{"compound": "gas-phase ligand-exchange reaction WO2Cl2 + SiF4 → WO2ClF + SiClF3", "method": "r²SCAN-D4//ωB97X-D3(BJ)", "remark": "not checked against measurements", "298 K activation enthalpy for the singlet channel measured from the separated-reactant asymptote [kJ mol⁻¹]": 97.3}
{"compound": "gas-phase reaction B(CH3)3 + HBr → BBr(CH3)2 + CH4", "method": "PW6B95-D3(BJ)//ωB97X-D3(BJ)", "remark": "the same calculation in ωB97M-V missed its lab check on activation energies", "298 K activation enthalpy for the singlet channel measured from the separated-reactant asymptote [kJ mol⁻¹]": 62.6}
{"compound": "gas-phase reaction TiBr4 + CH3SH → Ti(CH3S)Br3 + HBr", "method": "PW6B95-D3(BJ)//ωB97X-D3(BJ)", "remark": "the same calculation in ωB97M-V missed its lab check on activation energies", "298 K activation enthalpy for the singlet channel measured from the separated-reactant asymptote [kJ mol⁻¹]": 67.9}
{"compound": "formation of SiCl(CH2)(CH3)2 and HBr from SiCl(CH3)3 and a free Br atom via gas-phase abstraction", "method": "r²SCAN-D4//ωB97X-D3(BJ)", "remark": "the same calculation in ωB97M-V missed its lab check on activation energies; the saddle lies below the separated products; a lower saddle may exist", "ΔH‡ (298 K, doublet path, vs. separated reactants) [kJ mol⁻¹]": 25.3}
{"compound": "oxidative addition reaction PtCl2(CO) + HBr → PtHBrCl2(CO) in the gas phase", "method": "CCSD(T)//ωB97X-D3(BJ)", "remark": "the same calculation in ωB97M-V missed its lab check on activation energies; its basis overbinds saddles with such heavy atoms, so the barrier is probably too low", "298 K activation enthalpy for the singlet channel measured from the separated-reactant asymptote [kJ mol⁻¹]": -16.4}
{"compound": "gas-phase ligand-exchange reaction WH(O)Cl3 + SiH4 → WH2(O)Cl2 + SiH3Cl", "method": "PW6B95-D3(BJ)//ωB97X-D3(BJ) (ωB97X-V for some structures)", "remark": "not checked against measurements; part of the path wasn't followed, so the barrier may be higher", "298 K activation enthalpy for the singlet channel measured from the separated-reactant asymptote [kJ mol⁻¹]": 62.6}
{"compound": "gas-phase reaction Rh(CH2CHCH2)3 + HBr → Rh(CH2CHCH2)2Br + CH3CHCH2", "method": "PBE0-D3(BJ)//ωB97X-D3(BJ)", "remark": "the same calculation in ωB97M-V missed its lab check on activation energies", "298 K activation enthalpy for the singlet channel measured from the separated-reactant asymptote [kJ mol⁻¹]": 8.3}
{"compound": "gas-phase reaction TaCl5 + HBr → TaBrCl4 + HCl", "method": "ωB97M-V//ωB97X-D3(BJ)", "remark": "this method missed its lab check on activation energies", "298 K activation enthalpy for the singlet channel measured from the separated-reactant asymptote [kJ mol⁻¹]": 18.2}
{"compound": "the gas-phase protolysis MoH2(EtCp)2 + CH3OH → MoH(CH3O)(EtCp)2 + H2", "method": "r²SCAN-D4//ωB97X-D3(BJ)", "remark": "the same calculation in ωB97M-V missed its lab check on activation energies", "298 K activation enthalpy for the singlet channel measured from the separated-reactant asymptote [kJ mol⁻¹]": 194.5}
{"compound": "gas-phase reaction AlH(CH3)(NH2) + NH3 → AlH(NH2)2 + CH4", "method": "PBE0-D3(BJ)//ωB97X-D3(BJ)", "remark": "the same calculation in ωB97M-V missed its lab check on activation energies", "298 K activation enthalpy for the singlet channel measured from the separated-reactant asymptote [kJ mol⁻¹]": 25.4}
{"compound": "gas-phase formation of Mo(SiHCl2)Br3 and HBr from MoBr4 and SiH2Cl2 by silylation", "method": "PBE0-D3(BJ)//ωB97X-D3(BJ) (ωB97X-V for some structures)", "remark": "not checked against measurements", "activation enthalpy at 298 K relative to the separated reactants on the triplet surface [kJ mol⁻¹]": 109.2}
{"compound": "the gas-phase ligand exchange Cu(dmap)2 + AlCl3 → Cu(dmap)Cl + Al(dmap)Cl2", "system": "dmap: 1-dimethylamino-2-propoxide", "method": "r²SCAN-D4//ωB97X-D3(BJ)", "remark": "not checked against measurements", "ΔH‡ (298 K, doublet path, vs. separated reactants) [kJ mol⁻¹]": -112.3}
{"compound": "gas-phase reaction Sn(CH3)2(NH2)2 + NH3 → Sn(CH3)(NH2)3 + CH4", "method": "CCSD(T)//ωB97X-D3(BJ)", "remark": "the same calculation in ωB97M-V missed its lab check on activation energies; its basis overbinds saddles with such heavy atoms, so the barrier is probably too low", "298 K activation enthalpy for the singlet channel measured from the separated-reactant asymptote [kJ mol⁻¹]": 156.2}
{"compound": "the gas-phase reaction MoCp2 + Si(OH)2(OSiH3)2 → MoH(OSi(OH)(OSiH3)2)Cp2", "system": "second reactant: a molecular model of a geminal silanol; surface modeled: silica", "method": "ωB97M-V//ωB97X-D3(BJ)", "remark": "not checked against measurements", "298 K activation enthalpy for the singlet channel measured from the separated-reactant asymptote [kJ mol⁻¹]": 27.0}
{"compound": "gas-phase formation of Sn(SiCl3)Cl3 and SiCl4 from SnCl4 and Si2Cl6 by silylation", "method": "PW6B95-D3(BJ)//ωB97X-D3(BJ)", "remark": "not checked against measurements", "298 K activation enthalpy for the singlet channel measured from the separated-reactant asymptote [kJ mol⁻¹]": 230.9}
{"compound": "gas-phase formation of MoO2(SiCl3)Br and SiBrCl3 from MoO2Br2 and Si2Cl6 by silylation", "method": "ωB97M-V//ωB97X-D3(BJ)", "remark": "not checked against measurements", "298 K activation enthalpy for the singlet channel measured from the separated-reactant asymptote [kJ mol⁻¹]": 227.7}